Crystal	Case	Theory	Remark	Result
amorphous In-Ga oxide (In:Ga = 1:1)	In atom (bonded to 5 O at 2.11 to 2.24 Å), defect-free, quenched sample 7	LAK on r²SCAN geometries	such values missed their lab check, which had only other elements; a learned potential made the glass	quadrupole coupling C_Q of ¹¹⁵In 234 MHz
indium gallium oxide (amorphous, 2 In per 1 Ga)	In atom (bonded to 6 O at 2.04 to 2.47 Å), quenched structure 6, no defects	r²SCAN with semicore states	such values missed their lab check, which had only other elements; a learned potential made the glass	quadrupole coupling C_Q of ¹¹⁵In 440 MHz
indium zinc oxide (amorphous, 5 In per 1 Zn)	In atom (bonded to 5 O; to 6 O without the defect; 2.35 Å from the defect) at an O vacancy holding one H (charge +1; as H on metal; the missing O was bonded to 3 In; nearest metals In at 2.0 Å, In at 2.3 Å, In at 2.3 Å, Zn at 3.0 Å and In at 3.4 Å)	r²SCAN	such values missed their lab check, which had only other elements; a learned potential made the glass	quadrupole coupling C_Q of ¹¹⁵In -304 MHz; field-gradient asymmetry η 0.58
amorphous In-Ga-Zn oxide (In:Ga:Zn = 3:2:1)	In atom (bonded to 6 O; 2.74 Å from the defect) at interstitial H (charge -1; as a hydroxyl; nearest metals In at 2.6 Å, In at 2.6 Å, Ga at 2.7 Å, In at 2.7 Å and Ga at 3.0 Å)	HSE06 on r²SCAN geometries	such values missed their lab check, which had only other elements; a learned potential made the glass; it may ionize in a larger cell; metals trap two of the electrons, and in HSE06 such forms are almost never as stable as charge +1	quadrupole coupling C_Q of ¹¹⁵In -133 MHz
amorphous multicomponent oxide with In, Ga and Zn cations in a mole ratio of 3:1:1	In atom (bonded to 5 O; 3.33 Å from the defect) at an O vacancy holding two H (charge 0; as two H on metals; the missing O was bonded to 2 In and 1 Ga; nearest metals In at 1.8 Å, Ga at 2.0 Å, In at 2.9 Å, Zn at 3.1 Å and In at 3.3 Å)	LAK on r²SCAN geometries	such values missed their lab check, which had only other elements; a learned potential made the glass; includes a lasting rearrangement of the glass	quadrupole coupling C_Q of ¹¹⁵In -119 MHz
indium gallium oxide (amorphous, 1 In per 2 Ga)	In atom (neighbours O at 2.06, 2.15, 2.18, 2.19, 2.20 and 2.29 Å; nearest metal Ga at 3.00 Å; 3.15 Å from the defect) at interstitial H (charge +1; as a hydroxyl; nearest metals Ga at 2.5 Å, Ga at 2.6 Å, Ga at 2.8 Å, Ga at 2.9 Å and In at 3.1 Å)	LAK on r²SCAN geometries	such values missed their lab check, which had only other elements; a learned potential made the glass; includes a lasting rearrangement of the glass	quadrupole coupling C_Q of ¹¹⁵In 197 MHz; field-gradient asymmetry η 0.50
amorphous multicomponent oxide with In, Ga and Zn cations in a mole ratio of 2:1:3	In atom (bonded to 6 O at 2.12 to 2.30 Å) (the higher in coupling of 2 such), quenched structure 3, no defects	LAK on r²SCAN geometries	such values missed their lab check, which had only other elements; a learned potential made the glass	quadrupole coupling C_Q of ¹¹⁵In 220 MHz
indium zinc oxide (amorphous, 2 In per 1 Zn)	In atom (bonded to 5 O; 3.41 Å from the defect) at an O vacancy holding one H (charge +1; as H on metal; the missing O was bonded to 1 In and 2 Zn; nearest metals Zn at 1.9 Å, In at 1.9 Å, Zn at 2.4 Å, In at 3.4 Å and In at 3.5 Å)	LAK on r²SCAN geometries	such values missed their lab check, which had only other elements; a learned potential made the glass	quadrupole coupling C_Q of ¹¹⁵In 163 MHz
amorphous In-Ga oxide (In:Ga = 3:1)	In atom (bonded to 6 O; 3.52 Å from the defect) at interstitial H (charge -1; as H on metal; nearest metals In at 1.8 Å, In at 1.9 Å, In at 3.0 Å, In at 3.1 Å and In at 3.1 Å)	HSE06 on r²SCAN geometries	such values missed their lab check, which had only other elements; a learned potential made the glass; usually not the lowest form at this charge; the sign means little, as η is near 1	quadrupole coupling C_Q of ¹¹⁵In -162 MHz
am-In$_{2}$O$_{3}$	In atom (neighbours O at 2.08, 2.17, 2.17 and 2.34 Å; H at 1.76 Å; nearest metal In at 2.99 Å; 1.76 Å from the defect) at an O vacancy with one H 2.1 Å away (charge -1; as H on metal; the missing O was bonded to 3 In; the metals nearest to the vacant site are In at 1.6 Å, In at 1.8 Å, In at 2.1 Å, In at 3.6 Å and In at 3.8 Å)	r²SCAN	such values missed their lab check, which had only other elements; a learned potential made the glass; it may ionize in a larger cell; metals trap two of the electrons, and in HSE06 such forms are almost never as stable as charge +1	quadrupole coupling C_Q of ¹¹⁵In -424 MHz; field-gradient asymmetry η 0.53
amorphous multicomponent oxide with In, Ga and Zn cations in a mole ratio of 1:1:4	In atom (bonded to 4 O and 1 H; to 5 O without the defect; 1.89 Å from the defect) at an O vacancy holding two H (charge 0; as two H on metals; the missing O was bonded to 2 In and 2 Zn; nearest metals In at 2.0 Å, Zn at 2.1 Å, Zn at 2.2 Å, In at 2.9 Å and Ga at 3.1 Å)	LAK on r²SCAN geometries	such values missed their lab check, which had only other elements; a learned potential made the glass	quadrupole coupling C_Q of ¹¹⁵In 170 MHz
amorphous InGaZnO4 of low density (5.53 g/cm³)	In atom (bonded to 5 O; to 6 O without the defect; 2.65 Å from the defect) at an O vacancy with one H 2.7 Å away (charge -1; as H on metal; the missing O was bonded to 1 Ga and 2 Zn; the metals nearest to the vacant site are Ga at 1.4 Å, Zn at 1.8 Å, Ga at 2.9 Å, Zn at 3.4 Å and Ga at 3.7 Å)	HSE06 on r²SCAN geometries	such values missed their lab check, which had only other elements; a learned potential made the glass; metals trap two of the electrons, and in HSE06 such forms are almost never as stable as charge +1	quadrupole coupling C_Q of ¹¹⁵In -320 MHz
amorphous In-Ga-Zn oxide (In:Ga:Zn = 1:4:1)	In atom (bonded to 5 O; to 6 O without the defect; 3.09 Å from the defect) at interstitial H (charge -1; as a hydroxyl; nearest metals Zn at 2.4 Å, Ga at 2.5 Å, Zn at 2.6 Å, Ga at 2.6 Å and In at 3.1 Å)	LAK on r²SCAN geometries	such values missed their lab check, which had only other elements; a learned potential made the glass; metals trap two of the electrons, and in HSE06 such forms are almost never as stable as charge +1; includes a lasting rearrangement of the glass	quadrupole coupling C_Q of ¹¹⁵In 114 MHz
amorphous multicomponent oxide with In, Ga and Zn cations in a mole ratio of 2:3:1	In atom (neighbours O at 2.13, 2.14, 2.16, 2.19, 2.19 and 2.62 Å; nearest metal Ga at 3.04 Å; 1.94 Å from the defect) at an O vacancy (charge +2; the missing O was bonded to 1 In and 2 Ga; nearest metals In at 1.9 Å, Ga at 2.5 Å, Ga at 2.6 Å, Ga at 3.0 Å and Ga at 3.3 Å)	HSE06 on r²SCAN geometries	such values missed their lab check, which had only other elements; a learned potential made the glass	quadrupole coupling C_Q of ¹¹⁵In 325 MHz; field-gradient asymmetry η 0.25
indium zinc oxide (amorphous, 1 In per 5 Zn)	In atom (bonded to 5 O; 3.62 Å from the defect) at interstitial H (charge -1; as H on metal; nearest metals Zn at 1.7 Å, Zn at 1.8 Å, Zn at 2.2 Å, Zn at 2.7 Å and Zn at 2.7 Å)	HSE06 on r²SCAN geometries	such values missed their lab check, which had only other elements; a learned potential made the glass; usually not the lowest form at this charge	quadrupole coupling C_Q of ¹¹⁵In -193 MHz
amorphous multicomponent oxide with In, Ga and Zn cations in a mole ratio of 3:1:2	In atom (bonded to 5 O; 3.52 Å from the defect) at an O vacancy with one H 4.4 Å away (charge -1; as H on metal; the missing O was bonded to 3 In; the metals nearest to the vacant site are In at 1.5 Å, In at 2.2 Å, Ga at 2.5 Å, In at 2.7 Å and In at 3.5 Å)	r²SCAN	such values missed their lab check, which had only other elements; a learned potential made the glass; it may ionize in a larger cell; metals trap two of the electrons, and in HSE06 such forms are almost never as stable as charge +1; includes a lasting rearrangement of the glass	quadrupole coupling C_Q of ¹¹⁵In -171 MHz; field-gradient asymmetry η 0.89
indium zinc oxide (amorphous, 1 In per 2 Zn)	In atom (bonded to 5 O; 3.76 Å from the defect) at interstitial H (charge -1; as a hydroxyl; nearest metals Zn at 2.5 Å, In at 2.8 Å, Zn at 2.9 Å, Zn at 3.1 Å and In at 3.1 Å)	r²SCAN	such values missed their lab check, which had only other elements; a learned potential made the glass; it may ionize in a larger cell; metals trap two of the electrons, and in HSE06 such forms are almost never as stable as charge +1	quadrupole coupling C_Q of ¹¹⁵In -161 MHz; field-gradient asymmetry η 0.78
amorphous In-Ga-Zn oxide (In:Ga:Zn = 10:1:1)	In atom (bonded to 6 O at 2.07 to 2.30 Å), defect-free, quenched sample 6	r²SCAN with semicore states	such values missed their lab check, which had only other elements; a learned potential made the glass	quadrupole coupling C_Q of ¹¹⁵In -227 MHz